BiCuSrSe3(010) surface [P2_1/m], 8.2 Å thick film
functional: BEEF-vdW
valence band maximum below the vacuum level: 4.7 eV

In4GaAs5 [I-4], (100) surface, 14.2 Å film
functional: HSE
valence band maximum below the vacuum level: 4.9 eV

SrHN(001) surface [Cmcm], 13.6 Å thick film
functional: r²SCAN
valence band maximum below the vacuum level: 2.7 eV

ordered Mg0.2Zn0.8S0.8Se0.2(100) surface [Imm2], 5.8 Å thick film
functional: BEEF-vdW
valence band maximum below the vacuum level: 5.9 eV

La3PAs2(100) surface [Immm], 8.6 Å thick film
functional: r²SCAN
valence band maximum below the vacuum level: 3.5 eV

BaAlSiF [P4/nmm], (100) surface, 12.6 Å film
functional: HSE
valence band maximum below the vacuum level: 3.3 eV

ordered HfS1.5Se0.5 [P-3m1], sheet, 1-layer slab
functional: DFT-LDA
valence band maximum below the vacuum level: 6.2 eV

IrBaO5(001) surface [P-1], 13.2 Å thick film
functional: HSE
valence band maximum below the vacuum level: 5.3 eV

HfSHBr, Nb substituting for Hf in a sheet, 1 in 9
functional: HSE
remark: doubtful
valence band maximum below the vacuum level: 6.0 eV

MgZn2F6 [P-31m], (10-10) surface, 4.4 Å film
functional: GGA-PBEsol
valence band maximum below the vacuum level: 7.8 eV

iron(II) fluoride (FeF2) [Pbcn], (010) surface plane, 11.5 Å thick film
functional: HSE
remark: not the ground state
valence band maximum below the vacuum level: 6.0 eV

ordered RbAuSe0.5Te0.5(010) surface [Amm2], 3.5 Å thick film
functional: HSEsol
remark: doubtful: the cells may differ in a second way, such as a distortion that only some of them made, so their differences needn't come from the stated change
valence band maximum below the vacuum level: 4.5 eV

WMoSSe3 [Pmc21], sheet, 3 layers
functional: HSE12+SOC
remark: doubtful
valence band maximum below the vacuum level: 5.8 eV

lacunar spinel GaV4S8(001) surface [F-43m], 4.8 Å thick film
functional: GGA-PBEsol
valence band maximum below the vacuum level: 5.2 eV

RuEu2H6(110) surface [Fm-3m], 7.8 Å thick film
functional: HSE
valence band maximum below the vacuum level: 3.3 eV

HBiSe2O6 [Cmc2_1], sheet, 1-layer slab
functional: HLE16
remark: doubtful
valence band maximum below the vacuum level: 8.3 eV

ordered BaSe0.8Te0.2(100) surface [Immm], 9.4 Å thick film
functional: r²SCAN
valence band maximum below the vacuum level: 4.1 eV

TlLi2AsS4(100) surface [I-42m], 13.2 Å thick film
functional: rev-vdW-DF2
valence band maximum below the vacuum level: 6.0 eV

ordered GeS0.5Se0.25Te0.25(010) surface [P2_1/m], 3.9 Å thick film
functional: r²SCAN
valence band maximum below the vacuum level: 5.0 eV

LuLiS2(101) surface [I4_1/amd], 9.5 Å thick film
functional: HISS+SOC
valence band maximum below the vacuum level: 6.9 eV

Sr2CN2F2(10-11) surface [P-3m1], 9.6 Å thick film
functional: GGA-PBEsol
valence band maximum below the vacuum level: 4.8 eV

Zr3Sn2Se8(110) surface [C2/m], 13.3 Å thick film
functional: HISS
valence band maximum below the vacuum level: 5.8 eV

Ga3TeSeS [Cm], sheet, 2-layer slab
functional: r²SCAN
remark: doubtful
valence band maximum below the vacuum level: 5.2 eV

AgYSSe(0001) surface [R-3m], 10.9 Å thick film
functional: HSE
valence band maximum below the vacuum level: 6.7 eV